rocksalt SnTe (space group Fm3̄m) by r²SCAN+rVV10 -> daylight transmittance at a film thickness of 200 nm 0.00 %, −ε_1/ε_2 at 555 nm 0.82, reflectance (555 nm) 73 %, polarization-dependent reflectance difference (555 nm) 0 points
PdSb₂Y₂ (space group P6₃mc) by r²SCAN+rVV10 -> daylight transmittance at a film thickness of 200 nm 0.00 %, −ε_1/ε_2 at 555 nm 0.00, reflectance (555 nm) 44 %, polarization-dependent reflectance difference (555 nm) 3 points
stannite-type Cu₂HgSnTe₄ by r2SCAN meta-GGA -> daylight transmittance at a film thickness of 200 nm 0.00 %, −ε_1/ε_2 at 555 nm 0.00, reflectance (555 nm) 33 %, polarization-dependent reflectance difference (555 nm) 3 points
Cu₂Te₃Ti (space group C2/m) by r²SCAN+rVV10 -> daylight transmittance at a film thickness of 200 nm 0.00 %, −ε_1/ε_2 at 555 nm 0.00, reflectance (555 nm) 41 %, polarization-dependent reflectance difference (555 nm) 3 points